{"compound": "C2ClNO", "space_group": "P-1", "system": "at 1.5 GPa", "method": "PET-OMAD-S+D3(BJ) (machine-learned potential)", "lowest optical phonon frequency at Γ (imaginary shown as negative) [1/cm]": 70.51}
{"compound": "PdAgO2", "space_group": "Pmmm", "system": "+2% biaxial strain in the (001) plane, other dimensions held", "method": "BEEF-vdW", "lowest optical phonon frequency at Γ (imaginary shown as negative) [1/cm]": 103.3}
{"compound": "CuCNSe", "space_group": "R3m", "method": "PET-OMat-S+D3(BJ) (machine-learned potential)", "lowest optical phonon frequency at Γ (imaginary shown as negative) [1/cm]": 112.7, "orientation-averaged phonon thermal conductivity at 300 K [W/(m K)]": 3.392, "phonon thermal conductivity perpendicular to the c-axis at 300 K [W/(m K)]": 2.775, "lattice thermal conductivity κL along c at 300 K [W/(m K)]": 4.626, "lattice thermal conductivity (κxx + κyy + κzz)/3 at 300 K with one isotope per element [W/(m K)]": 3.405}
{"compound": "PdPt5Ag2 intermetallic", "space_group": "Immm", "system": "under uniaxial strain of +0.8% in the [001] direction", "method": "PET-OMat-S (machine-learned potential)", "lowest optical phonon frequency at Γ (imaginary shown as negative) [1/cm]": 67.16}
{"compound": "Ni2ZnSb", "space_group": "Fm-3m", "method": "PBEsol", "lowest optical phonon frequency at Γ (imaginary shown as negative) [1/cm]": 120.9}
{"compound": "TiZrSnS6 (titanium zirconium tin sulfide)", "space_group": "Cm", "system": "biaxially strained by +0.8% in the (001) plane", "method": "MACE-MPA-0+D3(BJ) (machine-learned potential)", "lowest optical phonon frequency at Γ (imaginary shown as negative) [1/cm]": -64.58}
{"compound": "Mg2HgZn3O6 (magnesium mercury zinc oxide)", "space_group": "P3m1", "method": "r2SCAN", "lowest optical phonon frequency at Γ (imaginary shown as negative) [1/cm]": 18.45}
{"compound": "BaAsPN4", "space_group": "Cc", "method": "PET-MAD-S 1.6 (machine-learned potential)", "lowest optical phonon frequency at Γ (imaginary shown as negative) [1/cm]": 89.06}
{"compound": "Cd7Se3Te4", "space_group": "R3m", "system": "lattice parameters set to Hg7Se3Te4 values", "method": "PET-MAD-S 1.6 (machine-learned potential)", "lowest optical phonon frequency at Γ (imaginary shown as negative) [1/cm]": 16.38}
{"compound": "BaTl2S4 (barium thallium sulfide)", "space_group": "Cccm", "method": "PET-OMat-S (machine-learned potential)", "lowest optical phonon frequency at Γ (imaginary shown as negative) [1/cm]": 30.63}
{"compound": "KNbO3 (potassium niobium oxide)", "space_group": "P4mm", "system": "under uniaxial strain of -2% in the [001] direction", "method": "SevenNet-l3i5 (machine-learned potential)", "lowest optical phonon frequency at Γ (imaginary shown as negative) [1/cm]": -159.2}
{"compound": "CaB2O4", "space_group": "Cccm", "method": "r2SCAN", "lowest optical phonon frequency at Γ (imaginary shown as negative) [1/cm]": 111.8, "ε∞ (isotropic average)": 2.832, "directionally averaged long-wavelength refractive index": 1.683}